Computed values

We ran PBE on In3AlTe4 (Cmcm) and found that its V/N is 33.3 Å3/atom.
We ran PBEsol on the Cd₃Se₂Te (110) surface (Cmc2₁) (d_slab = 4.3 Å) and found that its ionisation energy is 5.81 eV.
When a neutral Hf-on-Si antisite (next to 6 Hf and 2 Si) in C49 HfSi2 (Cmcm) (30-atom cell) is calculated with PBEsol, the DOS near EF (about ±0.4 eV) is 0.274 states/eV per atom.
We ran HSE06@PBE on the zinc-blende SiGe (110) surface (H-passivated thin film, t = 21.5 Å) and found that its electron affinity (EA) is 3.43 eV.
When the hexagonal WC (11-20) surface (P-6m2) (d_slab = 4.4 Å) is calculated with PBE, the ⟨dNN⟩ is 2.093 Å, the film thickness t from the outermost nuclear positions is 2.712 Å and the minimum distance between any two atoms is 2.053 Å.
When As substituting for S (As_S) (next to 3 Ta) in TaMoS₂Se₂ (P3m1) (1/8 substitution) is calculated with PBE+D3(BJ), the substitutional energy is 2.31 eV.
When Sn₃SiGe₄ (P3m1) is calculated with PBE, the DOS near EF (about ±0.4 eV) is 0.093 states/eV per atom.
We ran PBEsol+D3(BJ) on LuTlAsCl (R3m) and found that its average electron effective mass is 0.69 m₀.
When the TiNiGe₂ (100) surface (Pmn2₁) (d_slab = 7.8 Å) is calculated with PBEsol, the DOS near EF (about ±0.2 eV) is 0.596 states/eV per atom.
When the TiTaSi₂ (11-20) surface (R-3m) (d_slab = 7.2 Å) is calculated with r²SCAN, the workfunction is 4.61 eV.
When the ScCrC₂ (11-20) surface (P6₃/mmc) (d_slab = 8.1 Å) is calculated with PBE (remark: doubtful), the calculated VBM–CBM gap is 0.00 eV.
When a neutral vacancy on the In sublattice (V_In) (site 2 of 2) in Sc₄In₃N₇ (C2/m) (42 atoms per supercell) is calculated with PBEsol, the average nearest-neighbor outward relaxation at the defect site is 0.159 Å and the largest atomic shift in the host crystal is 0.162 Å.
We ran PET-OMAD-S+D3(BJ) (machine-learned potential) on CdHg₃Se₄ (P-43m) and found that its formation energy is -0.21 eV per atom.
When a neutral Hf vacancy in Hf2Zr3N5 (C2/m) (30-atom cell) is calculated with r²SCAN, the DOS near EF (about ±0.4 eV) is 0.253 states/eV per atom.
When Si substituting for Sb in Al3As2Sb (Imm2) (1 in 5) is calculated with PBEsol, the calculated largest gap near EF is 0.731 eV and the calculated highest occupied to lowest unoccupied eigenvalue gap is 0.000 eV.
When Si substituting for Ge (Si_Ge) in Li₄Ag₂ZnGe (R3m) (1/4 substitution) is calculated with PBEsol (remark: doubtful), the substitutional energy is 0.19 eV.